Simulation summary

Formula, Symmetry, Functional, Result
tetragonal Ti₂NiPdAu₂Al₂, No. 115, r2SCAN, EFG Vzz (Al) 0.33 ×10²¹ V/m²; ηQ(Al) 0.17; Al quadrupolar coupling magnitude 1.18 MHz; frequency of the uppermost Al NQR line 0.353 MHz
tetragonal SrAuGa₃, No. 107, r2SCAN, EFG Vzz (Sr) 3.94 ×10²¹ V/m²; ηQ(Sr) 0.00; Sr quadrupolar coupling magnitude 29.1 MHz; frequency of the uppermost Sr NQR line 4.85 MHz
monoclinic Au₅Ge₂Sb₂, No. 12, r2SCAN, EFG Vzz (Ge) 4.07 ×10²¹ V/m²; ηQ(Ge) 0.84; Ge quadrupolar coupling magnitude 19.3 MHz; frequency of the uppermost Ge NQR line 3.02 MHz; EFG Vzz (Sb) 12.0 ×10²¹ V/m²; ηQ(Sb) 0.16
TiFeRh2, P4/mmm, r2SCAN, EFG Vzz (Rh) -6.76 ×10²¹ V/m²; ηQ(Rh) 0.84
monoclinic Sn(BF₄)I, No. 12, r²SCAN+rVV10, EFG Vzz (Sn) 19.6 ×10²¹ V/m²; ηQ(Sn) 0.85; EFG Vzz (B) -0.61 ×10²¹ V/m²; ηQ(B) 0.64; B quadrupolar coupling magnitude 0.599 MHz; frequency of the uppermost B NQR line 0.319 MHz
monoclinic SrAg₂ZnF₆, No. 14, r2SCAN, EFG Vzz (Zn) 1.60 ×10²¹ V/m²; ηQ(Zn) 0.89; Zn quadrupolar coupling magnitude 4.72 MHz; frequency of the uppermost Zn NQR line 1.27 MHz
tetragonal LaAu₂, No. 141, r2SCAN, EFG Vzz (La) 4.08 ×10²¹ V/m²; ηQ(La) 0.00; La quadrupolar coupling magnitude 20.3 MHz; frequency of the uppermost La NQR line 4.36 MHz
orthorhombic Sr₂CaRh, No. 63, r²SCAN+rVV10, EFG Vzz (Sr) 3.01 ×10²¹ V/m²; ηQ(Sr) 0.45; Sr quadrupolar coupling magnitude 22.2 MHz; frequency of the uppermost Sr NQR line 3.64 MHz; EFG Vzz (Ca) 2.22 ×10²¹ V/m²; ηQ(Ca) 0.37
cubic V₆PtGa, No. 200, r2SCAN, EFG Vzz (V) -1.78 ×10²¹ V/m²; ηQ(V) 0.74; V quadrupolar coupling magnitude 2.24 MHz; frequency of the uppermost V NQR line 0.451 MHz; EFG Vzz (Ga) 0.22 ×10²¹ V/m²; ηQ(Ga) 0.00
tetragonal YNiRuSi₂, No. 119, r2SCAN, EFG Vzz (Ru) -3.84 ×10²¹ V/m²; ηQ(Ru) 0.00; Ru quadrupolar coupling magnitude 42.7 MHz; frequency of the uppermost Ru NQR line 12.8 MHz; EFG Vzz (Si) -2.12 ×10²¹ V/m²; ηQ(Si) 0.28
orthorhombic Sc₁₂Co₅Bi, No. 71, r2SCAN, EFG Vzz (Bi) -9.47 ×10²¹ V/m²; ηQ(Bi) 0.83; Bi quadrupolar coupling magnitude 96.6 MHz; frequency of the uppermost Bi NQR line 15.2 MHz
hexagonal Er₅Si₃C, No. 193, r2SCAN, EFG Vzz (Si) 3.92 ×10²¹ V/m²; ηQ(Si) 0.24; EFG Vzz (C) -1.18 ×10²¹ V/m²; ηQ(C) 0.00
tetragonal YAgGa₆, No. 123, r2SCAN, EFG Vzz (Y) -0.61 ×10²¹ V/m²; ηQ(Y) 0.00; EFG Vzz (Ag) 3.48 ×10²¹ V/m²; ηQ(Ag) 0.00
rhombohedral PaSnCl₆, No. 148, r²SCAN+rVV10, EFG Vzz (Sn) -0.101 ×10²¹ V/m²; ηQ(Sn) 0.00; EFG Vzz (Cl) 6.88 ×10²¹ V/m²; ηQ(Cl) 0.40; Cl quadrupolar coupling magnitude 13.6 MHz; frequency of the uppermost Cl NQR line 6.97 MHz
orthorhombic FrGdGeS₄, No. 19, r²SCAN+rVV10, EFG Vzz (Ge) -2.78 ×10²¹ V/m²; ηQ(Ge) 0.81; Ge quadrupolar coupling magnitude 13.2 MHz; frequency of the uppermost Ge NQR line 2.07 MHz
tetragonal SrLa₅Te₈, No. 82, r²SCAN+rVV10, EFG Vzz (Sr) 2.63 ×10²¹ V/m²; ηQ(Sr) 0.00; Sr quadrupolar coupling magnitude 19.4 MHz; frequency of the uppermost Sr NQR line 3.23 MHz